DFT results

Mg2Cd2Se3S in Pmm2; LDA; average volume per atom 20.2 Å³/atom
cadmium mercury zinc telluride (CdHgZnTe₃) in Pmm2, No. 25; GGA-PBEsol; average volume per atom 32.0 Å³/atom
barium calcium beryllium antimonide (BaCaBeSb₂) in Cmc2₁, No. 36, +1.6% (100) biaxial strain; r²SCAN; average volume per atom 30.8 Å³/atom
intermetallic TiV₃Rh₂Pt₂ in Fmmm, No. 69; GAM; average volume per atom 14.3 Å³/atom
intermetallic NiAl₄ in I4/mmm, No. 139; GGA-PBEsol; average volume per atom 14.4 Å³/atom
tantalum niobium tungsten oxide (TaNb₂WO₆) in R3, No. 146; LDA; average volume per atom 10.9 Å³/atom
cadmium nickel oxide (Cd₅NiO₆) in C2/m, No. 12; HSE; average volume per atom 12.4 Å³/atom
Ga₂PSb in Pmn2₁, No. 31; vdW-DF3-opt2; average volume per atom 24.5 Å³/atom
Cd3Zn2S4Te in Imm2; r²SCAN; average volume per atom 24.4 Å³/atom
K₂CdGeTe₄ in I4̄, No. 82; LDA; average volume per atom 35.0 Å³/atom
SrH₄O₂BrCl in Cm, No. 8; LDA; average volume per atom 16.0 Å³/atom
Ga₂AlPAs₂ in I4̄m2, No. 119; GGA-PBEsol; average volume per atom 21.9 Å³/atom
SnGeO₄ in I4₁md, No. 109; PET-OMAD-S+D3(BJ) (machine-learned potential); average volume per atom 10.7 Å³/atom
magnesium cadmium tin telluride (Mg₂CdSnTe₄) in P2/m, No. 10; HSE; average volume per atom 28.1 Å³/atom
GeSn₉ in R3m, No. 160, -1.5% (0001) biaxial strain; HSE; average volume per atom 33.2 Å³/atom
Zr2CN in Pmma; GGA-PBEsol; average volume per atom 12.2 Å³/atom